DFT results

ZnCuIrCo [F-43m] | DFT (PBEsol) | density of states within about 0.2 eV of the Fermi level: 0.700 states/eV per atom | mean Fermi velocity: 3.199 10⁵ m/s | spin polarisation near the Fermi level: -55.84 % | largest spin moment on one atom: 1.681 μB